crystal & system & theory & remark & C 1s core-level shift relative to C bonded to 3 H and one N in gas-phase CpHf(NMe2)3 [eV] \\
\hline
hydroxylated α-cristobalite SiO$_2$(101) (single silanols, 4.9 OH/nm²) & C atom (in C7H12HfN; bonded to 3 H and N; C-N 1.45 Å) of the adsorbed product of the step O-Hf(C5H5)(NMe2)2* + H2 → O-HfH(C5H5)(NMe2)* + HNMe2 (earlier: HfCp(NMe2)3 binds at O-H and loses NMe2 as HNMe2), adsorption density 0.61 nm⁻² & HSE06 ΔSCF on r2SCAN+rVV10 geometries & not checked against measurements; the product may have lower forms & 0.25 \\